First-principles data

Task: estimate the r2SCAN+rVV10 result for C8H4Br6 in P21/c.
Answer: avg. Bader vol. (C) 9.6 Å^3, avg. Bader vol. (H) 5.4 Å^3 and avg. Bader vol. (Br) 33.2 Å^3

Q: What does r²SCAN give for Cu3BaS3 in No. 223?
A: The avg. Bader vol. (Ba) is 26.9 Å^3, the avg. Bader vol. (Cu) is 13.3 Å^3 and the avg. Bader vol. (S) is 22.8 Å^3.

Q: What does r2SCAN+U give for BaCu2Te2O6Cl2 in No. 4?
A: The avg. Bader vol. (Ba) is 24.4 Å^3, the avg. Bader vol. (Cu) is 11.0 Å^3, the avg. Bader vol. (Te) is 18.8 Å^3, the avg. Bader vol. (Cl) is 29.0 Å^3 and the avg. Bader vol. (O) is 14.5 Å^3.

Q: What does r²SCAN give for Ga2Pt9Zr in No. 123?
A: The avg. Bader vol. (Zr) is 11.2 Å^3, the avg. Bader vol. (Pt) is 16.9 Å^3 and the avg. Bader vol. (Ga) is 10.5 Å^3.

Task: estimate the r²SCAN result for GaIn3Au4Ba2 in No. 115.
Answer: avg. Bader vol. (Ba) 27.2 Å^3, avg. Bader vol. (Au) 28.9 Å^3, avg. Bader vol. (In) 22.1 Å^3 and avg. Bader vol. (Ga) 19.9 Å^3

Q: What does r²SCAN give for Ga3PdRh4 in No. 123?
A: The avg. Bader vol. (Rh) is 15.8 Å^3, the avg. Bader vol. (Pd) is 14.7 Å^3 and the avg. Bader vol. (Ga) is 10.9 Å^3.

Q: What does r²SCAN give for MgAlCrS4 in Imma?
A: The avg. Bader vol. (Mg) is 5.3 Å^3, the avg. Bader vol. (Al) is 5.5 Å^3, the avg. Bader vol. (Cr) is 9.9 Å^3 and the avg. Bader vol. (S) is 27.3 Å^3.

Task: estimate the r²SCAN result for ordered Au3Ga0.5Al1.5 in No. 11.
Answer: avg. Bader vol. (Au) 23.4 Å^3, avg. Bader vol. (Ga) 13.2 Å^3 and avg. Bader vol. (Al) 6.8 Å^3